Calculated properties

Q: What does rSCAN give for GaN2Sb [P3m1, trigonal] (remark: doubtful: the gap is so narrow that the bands may be inverted)?
A: The orientationally averaged effective hole mass (harmonic average) is 1.026 m_0.